First-principles data

Within PBEsol ΔSCF on r²SCAN+rVV10 geometries, an N atom (in C6H18HfN3; bonded to 2 C and Hf; one of 2 alike) of the adsorbed product of the step N-H* + Hf(NMe2)4 → N-Hf(NMe2)3* + HNMe2 on aminated (001) surface of monoclinic HfO2 with 3.8 bridging NH2 and 3.8 bridging OH groups per nm² (surface concentration Γ = 0.95 nm⁻²) (remark: its lab check passed, but had no case like this; the surface is metastable, as it has a lower form; the product may have lower forms) is found to have a N 1s BE (vs. E_vac of the adsorbate-free surface, one-point calibration to experiment) of 401.99 eV. Within r²SCAN ΔSCF on r²SCAN+rVV10 geometries, a surface N atom (bonded to 2 H and Si, and to Ta of the adsorbate; donating 2 H bonds to N; level with the adsorbate-free surface's top heavy atom) beside intact adsorbed TaF5 on (0001) face of beta-Si3N4 bearing 6.0 NH2 and 6.0 NH species per square nanometre (surface concentration Γ = 0.67 nm⁻²) (remark: its lab check passed, but had no case like this) is found to have a N 1s BE (vs. E_vac of the adsorbate-free surface, one-point calibration to experiment) of 402.93 eV, a ΔEB(N 1s) relative to the substrate line of 2.51 eV, a N 1s CLS in the initial-state approximation, relative to the substrate peak of 1.82 eV and a ΔBE_final(N 1s) vs. substrate peak of 0.69 eV.